Calculated properties

NaTlCdTe₂ (space group C2/m), Li dopant on a Cd site, 1-in-6 replacement / PBEsol / energy of substitution -0.4 eV
hexagonal tungsten disilicide (space group P6₂22), Er dopant on a W site, 1-in-9 replacement / SevenNet-0 (machine-learned potential) / energy of substitution -0.4 eV
TiSi₂ (titanium disilicide) (space group P3₂12), Mg dopant on a Ti site, 1-in-9 replacement / LDA (remark: doubtful: it includes the strain energy of another functional's geometry) / energy of substitution 3.0 eV
Hf₃Ge₂ (space group P4/mbm), Ru dopant on a Ge site, 1-in-12 replacement / optPBE-vdW (remark: doubtful: it includes the strain energy of another functional's geometry) / energy of substitution 1.1 eV
MgAg₂SnSe₄ (space group I4̄2m), Pb dopant on an Ag site, 1-in-10 replacement / r²SCAN+rVV10 / energy of substitution 0.5 eV
Hf₃Si₂ (space group P4/mbm), As dopant on a Si site, 1-in-12 replacement / SevenNet-0 (machine-learned potential) / energy of substitution -0.3 eV
LaCu2GeSi (space group I4mm), Sb substituting for Si, 1 in 5 / r²SCAN / energy of substitution 0.0 eV
PtCoO₂ (space group R3̄m), Re dopant on a Co site, 1-in-7 replacement / BEEF-vdW (remark: doubtful: it includes the strain energy of another functional's geometry) / energy of substitution 1.7 eV
TaSiC₂ (space group Cm), Ga dopant on a Si site (site 1 of 2), 1-in-12 replacement / r²SCAN / energy of substitution 0.5 eV
InGa3As4 (space group Pm), Ge substituting for As (site 3 of 4), 1 in 16 / PBEsol / energy of substitution 1.1 eV
Sr₃Ga₃Ge₂TaO₁₄ (space group P321), Fe dopant on a Ge site, 1-in-4 replacement / r²SCAN+rVV10 / energy of substitution 2.4 eV
pyrite-type tin dioxide, Te dopant on a Sn site, 1-in-8 replacement / HSE06 / energy of substitution 3.2 eV
AlBAs₂ (space group P4̄m2), P dopant on an As site (next to 2 Al and 2 B), 1-in-16 replacement / PBEsol / energy of substitution -0.4 eV
PdCu₄In (space group F4̄3m), Zn dopant on a Cu site, 1-in-16 replacement / LDA (remark: doubtful: it includes the strain energy of another functional's geometry) / energy of substitution -0.3 eV
WRh₃ (space group P6₃/mmc), Pd dopant on a W site, 1-in-6 replacement / HSE06 / energy of substitution 1.8 eV
Ga₄Al₃Sb₇ (space group R3), Zn dopant on a Ga site (site 2 of 2), 1-in-8 replacement / SevenNet-l3i5+D3(BJ) (machine-learned potential) / energy of substitution 0.1 eV
In₇N₆As (space group P1), S dopant on a N site (site 3 of 6), 1-in-12 replacement / r²SCAN / energy of substitution -0.7 eV
Zn₆S₅Te (space group R3), Cl dopant on a S site (site 3 of 3), 1-in-20 replacement / HSE06 / energy of substitution 2.0 eV
CaSO₄ (calcium sulfate) (space group I4₁/a), Sr dopant on a Ca site, 1-in-8 replacement / HSE06 (remark: doubtful: it includes the strain energy of another functional's geometry) / energy of substitution -0.2 eV
W5Al2C3 (space group R-3m), Mo substituting for W (site 3 of 3), 1 in 20 / rev-vdW-DF2 (remark: doubtful: it includes the strain energy of another functional's geometry) / energy of substitution -0.6 eV
Sc₄PdNi₃ (space group R3̄m), Ag dopant on a Pd site, 1-in-4 replacement / HSE06 / energy of substitution 1.7 eV
Hf₂S (dihafnium sulfide) (space group P6₃/mmc), Ir dopant on a Hf site, 1-in-16 replacement / PET-OMat-S (machine-learned potential) / energy of substitution 0.5 eV
SnPtS₂Te₂ (space group P3m1), Br dopant on a S site (site 1 of 2), 1-in-8 replacement / LDA (remark: doubtful: it includes the strain energy of another functional's geometry) / energy of substitution -0.4 eV
Hg₃Zn₂Te₅ (space group Cm), Se dopant on a Te site (site 4 of 5), 1-in-15 replacement / SevenNet-0 (machine-learned potential) / energy of substitution -0.1 eV
MoAl4 (space group Cm), Pt substituting for Mo (10-fold site), 1 in 6 / MS-B86bl (remark: doubtful: it includes the strain energy of another functional's geometry) / energy of substitution -1.1 eV
Mg₂Sn₂PAs₃ (space group C2), S dopant on a P site, 1-in-4 replacement / PET-OMat-S (machine-learned potential) / energy of substitution -0.7 eV
CaPdSi (space group P21/c), Co substituting for Pd, 1 in 8 / PBEsol / energy of substitution 1.1 eV
InAl₅As₆ (space group C2), Mg dopant on an In site, 1-in-4 replacement / r²SCAN / energy of substitution 0.3 eV
MnFeAs (space group P6̄2m), P dopant on an As site (next to 6 Fe and 3 Mn), 1-in-9 replacement / PET-OMat-S (machine-learned potential) / energy of substitution -1.5 eV
Na2AgPbCl6 (space group R3), Mg substituting for Na (site 1 of 2), 1 in 8 / PBEsol / energy of substitution -1.6 eV
Hf₆ZrN₇ (space group C2/m), C dopant on a N site (site 3 of 4), 1-in-21 replacement / r²SCAN+rVV10 (remark: doubtful: it includes the strain energy of another functional's geometry) / energy of substitution 1.1 eV
Ag₂IrF₆ (space group P3̄1m), Pb dopant on an Ag site, 1-in-6 replacement / PBEsol / energy of substitution -2.8 eV